Calculated properties

Q: What does hybrid DFT (HSE06) give for ZnLa₂N₂ (I4/mmm, No. 139)?
A: The density of states within about 0.2 eV of the Fermi level is 0.284 states/eV per atom.

Q: What does DFT-LDA give for TiIrAgAl₆ (P4mm, No. 99)?
A: The density of states within about 0.2 eV of the Fermi level is 0.401 states/eV per atom.

Task: estimate the DFT (PBEsol) result for ZrTa₂C (P6₃/mmc, No. 194) (lattice fixed to that of ZrW₂C).
Answer: density of states within about 0.2 eV of the Fermi level 0.860 states/eV per atom

Task: estimate the DFT (r2SCAN) result for TiNiSi₄ (R3̄m, No. 166) (ε_[112̄0] = -0.75%, uniaxial).
Answer: density of states within about 0.2 eV of the Fermi level 0.323 states/eV per atom, energy relative to the unstrained cell 0.466 meV/atom and uniaxial stress, positive in tension -1.338 GPa

Q: What does BEEF-vdW give for PdAgO₂ (Pmmm, No. 47) ((001) in-plane biaxial strain of +2%, no out-of-plane cell relaxation)?
A: The density of states within about 0.2 eV of the Fermi level is 0.497 states/eV per atom, the mean Fermi velocity is 2.944 10⁵ m/s, the energy relative to the unstrained cell is 6.854 meV/atom and the mean in-plane stress, positive in tension is 3.878 GPa.

Task: estimate the optB86b-vdW result for BaCoRhGe₂ (I4̄m2, No. 119).
Answer: density of states within about 0.2 eV of the Fermi level 0.338 states/eV per atom

Q: What does optB88-vdW+SOC give for TiCo₄Ag₃ (I4/mmm, No. 139)?
A: The density of states within about 0.2 eV of the Fermi level is 1.152 states/eV per atom, the largest spin moment on one atom is 1.291 μB and the largest orbital moment on one atom, in size is 0.094 μB.

Q: What does mBEEF give for Mg₃Ir₂Cu (Cmmm, No. 65)?
A: The density of states within about 0.2 eV of the Fermi level is 0.231 states/eV per atom.

Task: estimate the GAM result for SnSiGe2 (R3m) (+1.5% biaxial strain in the (0001) plane).
Answer: density of states within about 0.2 eV of the Fermi level 0.056 states/eV per atom, energy relative to the unstrained cell 4.024 meV/atom and mean in-plane stress, positive in tension 1.798 GPa

Q: What does N12 give for CaYPt₄Ga₂ (P6̄m2, No. 187)?
A: The density of states within about 0.2 eV of the Fermi level is 0.465 states/eV per atom.

Task: estimate the r²SCAN+rVV10 result for Sr2CuI6 (C2/m).
Answer: density of states within about 0.2 eV of the Fermi level 0.351 states/eV per atom, spin polarisation near the Fermi level -56.53 % and largest spin moment on one atom 0.361 μB

Q: What does r²SCAN+SOC give for Pt₂Ag (P3̄m1, No. 164)?
A: The density of states within about 0.2 eV of the Fermi level is 0.884 states/eV per atom and the mean Fermi velocity is 4.516 10⁵ m/s.

Q: What does DFT (r2SCAN) give for Hf2ZrMoC4 (Pmmm) (on the lattice of Ti2ZrMoC4)?
A: The density of states within about 0.2 eV of the Fermi level is 0.323 states/eV per atom.

Q: What does OFR2 give for AuPd₄In (P3m1, No. 156) (lattice fixed to that of AuAg₄In) (remark: doubtful)?
A: The density of states within about 0.2 eV of the Fermi level is 1.114 states/eV per atom.

Q: What does DFT (PBEsol) give for SrEuIr4Ge4 (Cmmm)?
A: The density of states within about 0.2 eV of the Fermi level is 0.622 states/eV per atom, the spin polarisation near the Fermi level is 55.67 %, the shear modulus (Hill average) is 77.15 GPa, the Young's modulus (Hill average) is 191.6 GPa, the largest spin moment on one atom is 6.722 μB and the Poisson's ratio (Hill average) is 0.242.

Q: What does MS2 give for LiIrIn₂ (Fm3̄m, No. 225)?
A: The density of states within about 0.2 eV of the Fermi level is 0.359 states/eV per atom and the mean Fermi velocity is 9.072 10⁵ m/s.